Computed values

Task: estimate the LDA on r2SCAN+rVV10 geometries result for Al substituting for Zr paired with an O vacancy at the 180° domain wall on (100) in polar orthorhombic (Pca2₁) ZrO$_{2}$ (with the tetragonal pattern reversed and the polar layers in register, charge +1, defect at (0, 0, 0) and (0.25, -0.25, -0.25) of the non-polar parent's cell, 3-fold O site, one defect per 51 Å² of wall) (remark: not checked against measurements; the defect partly reverses its neighbours; the defect changes its form as the wall passes; uncorrected for its images' field, which can attract the wall).
Answer: unsigned energy difference of the defect between the two domains 0.288 eV

Task: estimate the PBEsol on r2SCAN+rVV10 geometries result for a vacancy of O at the 180° domain wall on (100) in polar orthorhombic (Pca21) HfO2 (with the tetragonal pattern kept and the polar layers in register, charge 0, defect at (0.25, 0.25, 0.25) of the non-polar parent's cell, 4-fold O site, one defect per 51 Å² of wall) (remark: not checked against measurements).
Answer: unsigned energy difference of the defect between the two domains 0.003 eV